Q: What does PET-OMAD-S (machine-learned potential) give for ordered Sn0.125Si0.875 in P-43m (biaxially strained by +1% in the (001) plane)?
A: The E(ε) − E(0) is 1.601 meV atom⁻¹ and the half-trace of the in-plane stress tensor (compression negative) is 1.157 GPa.

Q: What does AM05 give for VNbC2 in P-6m2 (under biaxial strain of -4.5% in the (0001) plane, other dimensions fixed)?
A: The D(E) averaged from about 0.2 eV below to about 0.2 eV above EF is 0.874 states/eV per atom, the Fermi velocity averaged over the Fermi surface is 2.891 10⁵ m/s and the maximum atom-resolved spin moment is 0.000 μB.